DFT results

HSE gives DyAsO4 (I4_1/amd) (remark: 4f levels left out) a calculated energy band gap of 6.08 eV.